Compound & Space group & Case & Method & Remark & Net spin on the atom (in its Voronoi cell) [electrons] & Net s spin on the atom (in its PAW sphere) [electrons] & Net p spin on the atom (in its PAW sphere) [electrons] & Net d spin on the atom (in its PAW sphere) [electrons] \\
\hline
diamond cubic Si & Fd-3m & In on Si's site, charge 0, spin 1/2, about Cs symmetry, nucleus: Si with 4 Si at 2.35 to 2.36 Å, 3.72 Å from the atom with the most spin & DFT-HSE06 & the cell is far too small for this state & 0.026 & 0.001 & 0.012 & 0.001 \\